{"formula": "Ag(111) substrate with a pseudomorphic Al coating", "xc": "r2SCAN+rVV10", "remark": "this method missed its lab check on wetting", "energy per atom to add monolayer 1 from the unstrained bulk metal (negative if it wets) [eV]": -0.08, "energy per atom to add monolayer 2 from the unstrained bulk metal [eV]": -0.04, "energy per atom to add monolayer 3 from the unstrained bulk metal [eV]": 0.04, "change in surface energy from the first monolayer, against the bulk metal [J/m²]": -0.18, "binding energy per atom of the first monolayer against free atoms (positive if bound) [eV]": 3.82, "energy per atom to bury the first monolayer under the substrate's top layer [eV]": 0.03}